Simulation summary

We ran HSE06 on P-site As (next to 4 In) in In₄AlP₄Sb (space group I-4m2, No. 119) (1 in every 12 substituted) (remark: doubtful: it includes the strain energy of another functional's geometry) and found that its substitution energy E_sub is 0.0 eV. When P substituting for N (next to 1 Cr) in LaZr2CrN4 (space group P21/m) (1 in 16) is calculated with HSE06 (remark: doubtful), the substitution energy E_sub is -0.7 eV. When Ge-site In in Co₂AlGe (space group P4/mmm, No. 123) (1 in every 8 substituted) is calculated with r2SCAN (remark: doubtful: the cells may be in different spin or electronic states, so their differences needn't come from the stated change), the substitution energy E_sub is -1.0 eV. We ran PBEsol on Hf-site Ti (15-fold site) in Hf₅AlSn₂ (space group C2/c, No. 15) (1 in every 20 substituted) and found that its substitution energy E_sub is 0.2 eV. When Sb substituting for Se (next to 1 Ag, 2 Al and 1 Sn) in AgAlSnSe4 (space group Imma) (1 in 16) is calculated with WC (remark: doubtful: it includes the strain energy of another functional's geometry), the substitution energy E_sub is 1.8 eV. When In-site Ag (site 1 of 3) in Y₂PdIn₈ (space group P4/mmm, No. 123) (1 in every 24 substituted) is calculated with PET-OMat-S (machine-learned potential), the substitution energy E_sub is 0.1 eV. When S substituting for Te in PdTeI (space group P42/mmc) (1 in 8) is calculated with WC (remark: doubtful: it includes the strain energy of another functional's geometry), the substitution energy E_sub is 0.2 eV. When N-site Si in K₂N₂F (space group P-1, No. 2) (1 in every 14 substituted) is calculated with PBEsol, the substitution energy E_sub is 1.4 eV. We ran SG4 on Bi-site Sb in Ga₃Bi (space group P4mm, No. 99) (1 in every 8 substituted) (remark: doubtful: it includes the strain energy of another functional's geometry) and found that its substitution energy E_sub is 0.0 eV. When Te-site Sn in chalcopyrite CuAlTe₂ (1 in every 16 substituted) is calculated with SG4, the substitution energy E_sub is 1.9 eV. When Ge-site Ga (site 2 of 4) in SnGe₅ (space group C222₁, No. 20) (1 in every 20 substituted) is calculated with PET-OMat-S (machine-learned potential), the substitution energy E_sub is 0.0 eV. When Se-site Cl in Sc₂Se (space group P6₃/mmc, No. 194) (1 in every 8 substituted) is calculated with rVV10 (remark: doubtful: it includes the strain energy of another functional's geometry), the substitution energy E_sub is -0.3 eV. We ran MACE-MPA-0 (machine-learned potential) on S-site N (site 1 of 2) in In₃Se₂S₂ (space group R3m, No. 160) (1 in every 8 substituted) and found that its substitution energy E_sub is 1.3 eV. We ran r²SCAN-L on Hf substituting for Zr in ZrCuGa (space group F-43m) (1 in 8) (remark: doubtful: it includes the strain energy of another functional's geometry) and found that its substitution energy E_sub is 0.2 eV. We ran HSE06 on C-site B in Mg₂Ti₄CN (space group P-3m1, No. 164) (1 in every 4 substituted) and found that its substitution energy E_sub is 1.5 eV. We ran r²SCAN+SOC on Sr-site K in BaSrMgTaO₆ (space group F-43m, No. 216) (1 in every 4 substituted) (remark: doubtful: it includes the strain energy of another functional's geometry) and found that its substitution energy E_sub is 4.7 eV.